DFT results

[vdW-DF2] Ti(OiPr)4 adsorbed on bare Mo(110), coverage 0.65 per nm², intact: minimum O-Mo distance between adsorbate O and surface Mo = 2.22 Å